DFT results

monoclinic Ta4CO (C2/m, monoclinic) by SevenNet-0 (machine-learned potential) (remark: without LO-TO splitting) → highest zone-center phonon 613 cm-1
tetragonal InSn3 (I4/mmm, tetragonal) by MACE-MPA-0 (machine-learned potential) (remark: without LO-TO splitting) → highest zone-center phonon 96 cm-1
Li2MgThTe4 (P2/m) by PET-OMat-S (machine-learned potential) (remark: without LO-TO splitting) → highest zone-center phonon 230 cm-1
tetragonal MgYZn2Pb (I-4m2, tetragonal) by HSEsol (remark: without LO-TO splitting) → highest zone-center phonon 265 cm-1
tetragonal RhNiHg2 (P4/mmm, tetragonal) by LDA (remark: without LO-TO splitting) → highest zone-center phonon 212 cm-1
Cu7Ge (Fm-3m) by PET-OMAD-S (machine-learned potential) (remark: without LO-TO splitting) → highest zone-center phonon 243 cm-1
rhombohedral Cu2SnBr6 (R-3, rhombohedral), external pressure of 4 GPa by HSE06+D3 (remark: without LO-TO splitting) → highest zone-center phonon 227 cm-1
SnSi3 (P-4m2) by PBEsol (remark: without LO-TO splitting) → highest zone-center phonon 454 cm-1